DFT results

Calculations on a C atom (bonded to O and Co, and to Ir of the surface; one of 2 alike) of intact adsorbed dicobalt hexacarbonyl tert-butylacetylene on Ir(111) with a quarter monolayer of O adsorbed at fcc hollows in a (2×2) pattern (0.98 nm⁻² coverage) with PBEsol ΔSCF on r²SCAN+rVV10 geometries (remark: its lab check passed, but had no case like this; at best metastable, as a reacted form is lower) yield a C 1s core-level binding energy (CLBE, Fermi-level reference, aligned to one measured peak) of 285.82 eV.
Calculations on a C atom (bonded to 3 H and Al) of intact adsorbed AlMeCl2 on uncovered (0001) face of ruthenium (0.99 nm⁻² coverage) with PBEsol ΔSCF on r²SCAN+rVV10 geometries (remark: its lab check passed, but had no case like this; at best metastable, as a reacted form is lower) yield a C 1s core-level binding energy (CLBE, Fermi-level reference, aligned to one measured peak) of 282.94 eV.
Calculations on a C atom (bonded to 3 H and O; one of 4 alike) of intact adsorbed Ti(OMe)4 on bare α-Al2O3(0001) (coverage 0.73 per nm²) with r²SCAN ΔSCF on r²SCAN+rVV10 geometries (remark: its lab check passed, but had no case like this) yield a C 1s BE (vs. E_vac of the adsorbate-free surface, one-point calibration to experiment) of 291.74 eV.
Calculations on a C atom (bonded to O and 2 C, and to N of the surface) of intact adsorbed hexafluoroacetylacetone (enol) on clean AlN(10-10) (1.08 nm⁻² coverage) with PBEsol ΔSCF on r²SCAN+rVV10 geometries (remark: its lab check passed, but had no case like this; at best metastable, as a reacted form is lower) yield a C 1s BE (vs. E_vac of the adsorbate-free surface, one-point calibration to experiment) of 293.28 eV.
Calculations on a C atom (in C6H18N3Ti; bonded to 3 H and C; one of 2 alike) of the adsorbed product of the step N-Ti(NEtMe)3* + NH3 → N-Ti(NH2)(NEtMe)2* + HNEtMe (earlier: Ti(NEtMe)4 binds at N-H and loses NEtMe as HNEtMe) on TiN(111) with NH adsorbed at 100% of the lattice positions that the next N atoms would occupy (1.08 nm⁻² coverage) with r²SCAN ΔSCF on r²SCAN+rVV10 geometries (remark: its lab check passed, but had no case like this; an idealized termination; the product may have lower forms; the hole is probably overscreened in this small cell; a charge-transfer final state, so the main line may lie higher) yield a C 1s core-level binding energy (CLBE, Fermi-level reference, aligned to one measured peak) of 285.92 eV.
With r²SCAN ΔSCF on r²SCAN+rVV10 geometries, we obtain for a C atom (in CH3N; bonded to 3 H and N) of the adsorbed product of the step NMe2* → NMe* + CH3* (earlier: NMe2 is adsorbed alone) on uncovered (0001) face of cobalt (1.19 nm⁻² coverage) (remark: its lab check passed, but had no case like this; the product may have lower forms) a C 1s core-level binding energy (CLBE, Fermi-level reference, aligned to one measured peak) of 285.09 eV.
Calculations on a C atom (in C3H9Si; bonded to 3 H and Si; one of 3 alike) of the adsorbed product of the step SiMe3(NMe2) → SiMe3* + NMe2* on W(110)-(2×1)-O (θ = 1/2, 3-fold hollow sites) (0.88 nm⁻² coverage) with RPBE ΔSCF on r²SCAN+rVV10 geometries (remark: its lab check passed, but had no case like this; the product may have lower forms; the hole is probably overscreened in this small cell) yield a C 1s core-level binding energy (CLBE, Fermi-level reference, aligned to one measured peak) of 284.50 eV.
With PBEsol ΔSCF on r²SCAN+rVV10 geometries, we obtain for a C atom (in C6H8Ir; bonded to H, 2 C and Ir; one of 4 alike) of the adsorbed product of the step O-H* + Ir(MeCp)(chd) → O-Ir(chd)* + MeCpH (chd = 1,3-cyclohexadiene) on (101) surface of α-cristobalite SiO2 with a single-silanol density of 4.9 nm⁻² (0.61 nm⁻² coverage) (remark: its lab check passed, but had no case like this; the product may have lower forms) a C 1s BE (vs. E_vac of the adsorbate-free surface, one-point calibration to experiment) of 290.80 eV.
Calculations on a C atom (bonded to O and W, and to N of the surface) of intact adsorbed W(CO)6 on bare GaN(10-10) (coverage 1.01 per nm²) with HSE06 ΔSCF on r²SCAN+rVV10 geometries (remark: its lab check passed, but had no case like this; at best metastable, as a reacted form is lower; less sure, as electrons probably drifted into a level that the hole pulls down) yield a C 1s BE (vs. E_vac of the adsorbate-free surface, one-point calibration to experiment) of 292.11 eV.
Calculations on a C atom (bonded to 2 H, N and C; one of 4 alike) of intact adsorbed Hf(NEtMe)4 on hydroxylated monoclinic HfO2(-111) slab carrying 2.3 terminal OH groups, 2.3 bridging OH groups and 2.3 H2O molecules per square nanometer of surface (0.76 nm⁻² coverage) with PBEsol ΔSCF on r²SCAN+rVV10 geometries (remark: its lab check passed, but had no case like this; at best metastable, as a reacted form is lower; a bond of the surface opens) yield a C 1s BE (vs. E_vac of the adsorbate-free surface, one-point calibration to experiment) of 289.98 eV.
Calculations on a C atom (in C5HCuF6O2; bonded to 3 F and C; one of 2 alike) of the adsorbed product of the step Si-H* + Cu(hfac)2 → Si-Cu(hfac)* + Hhfac on silicon (100) surface in the 2×1 reconstruction with one hydrogen atom bonded to each dimer atom (0.85 nm⁻² coverage) with PBEsol ΔSCF on r²SCAN+rVV10 geometries (remark: its lab check passed, but had no case like this; the product may have lower forms) yield a C 1s BE (vs. E_vac of the adsorbate-free surface, one-point calibration to experiment) of 296.57 eV.
Calculations on a C atom (bonded to 3 H and C) of intact adsorbed EtOH on bare wurtzite ZnO(10-10) (coverage 0.75 per nm²) with r²SCAN ΔSCF on r²SCAN+rVV10 geometries yield a C 1s BE (vs. E_vac of the adsorbate-free surface, one-point calibration to experiment) of 290.24 eV.
Calculations on a C atom (in C2H6Al; bonded to 3 H and Al) of the adsorbed product of the step AlMe3 → AlMe2* + Me* on uncovered (111) face of rhodium (1.01 nm⁻² coverage) with r²SCAN ΔSCF on r²SCAN+rVV10 geometries (remark: its lab check passed, but had no case like this; the product may have lower forms) yield a C 1s core-level binding energy (CLBE, Fermi-level reference, aligned to one measured peak) of 283.44 eV.
With r²SCAN ΔSCF on r²SCAN+rVV10 geometries, we obtain for a C atom (bonded to 3 H and N; one of 2 alike) of intact adsorbed HNMe2 on clean GaAs(110) (0.74 nm⁻² coverage) (remark: its lab check passed, but had no case like this) a C 1s BE (vs. E_vac of the adsorbate-free surface, one-point calibration to experiment) of 291.15 eV.
Calculations on a C atom (bonded to 2 O and C, and to O and La of the surface) of intact adsorbed acetic acid on bare hexagonal La2O3(0001) (coverage 0.83 per nm²) with r²SCAN ΔSCF on r²SCAN+rVV10 geometries (remark: its lab check passed, but had no case like this; at best metastable, as a reacted form is lower; a little less sure, as it converged slowly) yield a C 1s BE (vs. E_vac of the adsorbate-free surface, one-point calibration to experiment) of 293.15 eV.
Calculations on an added C atom (bonded to 3 H at 1.08 to 1.09 Å and 1 Si at 1.86 Å; 0.7 Å into the amorphous SiO2 from the interface) at a Si dangling bond (backed by three Si, a model of the Pb1 centre) with added CH3 (charge 0; 0.5 Å into the amorphous SiO2 from the interface) in a stack of SiO2-covered Si(001) with r²SCAN ΔSCF on HSE06 geometries (remark: atoms' shifts narrowly missed their lab check; one small model of the interface) yield a C 1s BE (vs. Si VBM, calibrated to one measured peak) of 283.31 eV.
With PBEsol ΔSCF on r²SCAN+rVV10 geometries, we obtain for a C atom (bonded to 2 H and 2 C) of intact adsorbed Si(nPr)Cl3 on surface-hydroxylated anatase TiO2(001) (4.7 OH_t/nm²) (0.78 nm⁻² coverage) (remark: its lab check passed, but had no case like this; the real surface's full reconstruction is left out) a C 1s BE (vs. E_vac of the adsorbate-free surface, one-point calibration to experiment) of 289.90 eV.
With r²SCAN ΔSCF, we obtain for an added C atom (bonded to 1 O at 1.36 Å, 1 N at 1.42 Å and 2 Ti at 2.08 to 2.17 Å; 1.0 Å outside the electrode's outer plane) at C on O's site (1.0 Å outside the electrode's outer plane) in a stack of monoclinic HfO2(010) sandwiched between TiN(001) electrodes with an excess of 7.5 O atoms/nm² (remark: atoms' shifts narrowly missed their lab check; one small model of the interface; includes a wider rearrangement of the stack; atoms move off their sites; the oxide's binding energies are probably too high) a C 1s XPS peak position in binding energy (E_F = 0, calibrated to one measured peak) of 284.83 eV.
With HSE06 ΔSCF on r²SCAN+rVV10 geometries, we obtain for a C atom (bonded to H, O and 2 C) of intact adsorbed iPrOH on uncovered (111) face of In2O3 in its bixbyite form (0.56 nm⁻² coverage) a C 1s BE (vs. E_vac of the adsorbate-free surface, one-point calibration to experiment) of 292.14 eV.
With PBEsol ΔSCF on r²SCAN+rVV10 geometries, we obtain for a C atom (bonded to H, 2 C and Sc; one of 10 alike) of intact adsorbed ScCp3 on bare Cu(111) (coverage 1.14 per nm²) (remark: its lab check passed, but had no case like this; partly dissociated, with a bond stretched by over 18%; a charge-transfer final state, so the main line may lie higher) a C 1s core-level binding energy (CLBE, Fermi-level reference, aligned to one measured peak) of 284.83 eV.
With r²SCAN ΔSCF on r²SCAN+rVV10 geometries, we obtain for a surface C atom (bonded to 3 Si, and to C of the adsorbate; level with the adsorbate-free surface's top heavy atom) beside intact adsorbed acetylacetone (enol) on 4H-SiC slab with a bare (11-20) face (0.93 nm⁻² coverage) (remark: at best metastable, as a reacted form is lower) a C 1s BE (vs. E_vac of the adsorbate-free surface, one-point calibration to experiment) of 288.23 eV, a C 1s CLS relative to the substrate component of 0.42 eV, a C 1s XPS shift due to initial-state effects, measured from the substrate's own peak of 0.31 eV and a C 1s core-level shift from the substrate line (final-state part only) of 0.11 eV.
Calculations on a C atom (in C3H9NOZr; bonded to 3 H and C) of the adsorbed product of the step (O)2Zr(NEtMe)2* + H2O → (O)2Zr(NEtMe)(OH)* + HNEtMe (earlier: Zr(NEtMe)4 binds at O-H and loses NEtMe as HNEtMe, then the grafted group loses NEtMe as HNEtMe to another O-H) on hydroxylated monoclinic ZrO2(-111), with 4.5 bridging OH per nm² (coverage 0.75 per nm²) with r²SCAN ΔSCF on r²SCAN+rVV10 geometries (remark: its lab check passed, but had no case like this; the product may have lower forms) yield a C 1s BE (vs. E_vac of the adsorbate-free surface, one-point calibration to experiment) of 289.49 eV.
Calculations on a C atom (in C2H5S; bonded to 2 H, C and S) of reacted EtSH (split into C2H5S (on Y) and H (on O)) on bare bixbyite Y2O3(111) (coverage 0.52 per nm²) with r²SCAN ΔSCF on r²SCAN+rVV10 geometries (remark: its lab check passed, but had no case like this; other products may be lower) yield a C 1s BE (vs. E_vac of the adsorbate-free surface, one-point calibration to experiment) of 290.18 eV.
With PBEsol ΔSCF on r²SCAN+rVV10 geometries, we obtain for a C atom (in C10H31N5Ta, which has no bond to the surface; bonded to 3 H and N; one of 10 alike) of reacted Ta(NMe2)5 (turned into C10H31N5Ta (with H from the slab, with no bond to the surface)) on β-Si3N4(0001) slab terminated by 6.0 OH and 6.0 NH per square nanometer of surface (0.67 nm⁻² coverage) (remark: its lab check passed, but had no case like this; the surface is metastable, as it has a lower form; other products may be lower) a C 1s BE (vs. E_vac of the adsorbate-free surface, one-point calibration to experiment) of 291.81 eV.